Task: estimate the rev-vdW-DF2 result for CH2NCH adsorbed on Ir(111).
Answer: shortest adsorbate-to-substrate C–Ir bond distance 2.08 angstrom, shortest adsorbate-to-substrate N–Ir bond distance 2.05 angstrom, longest carbon-hydrogen bond length in the adsorbate 1.10 angstrom and longest carbon-nitrogen bond length in the adsorbate 1.42 angstrom